Simulation summary

We ran r²SCAN on HSE06 geometries on aluminum-site beryllium complexed with aluminum-site zinc in wurtzite aluminium nitride (P6_3mc) (charge +1, spin 3/2, about Cs symmetry, nucleus: Al with 4 N at 1.87 to 1.92 Å, 3.79 Å from the atom with the most spin, mean of 2 alike) (remark: a lower, rearranged state exists; a state with opposed spins is lower; the ground state is unsure) and found that its quadrupole coupling eQVzz/h of ²⁷Al is 3.74 MHz and its net spin on the atom (in its Voronoi cell) is -0.003 electrons.